DFT results

Formula & Space group & Theory & Remark & ΔE_f [eV per atom] \\
\hline
CsRb3Gd4Se8 & R-3m & HSE06 hybrid DFT & - & -1.92 \\
Ta4IrZn3 & Pmmm & OFR2 & doubtful: it includes the strain energy of another functional's geometry & -0.16 \\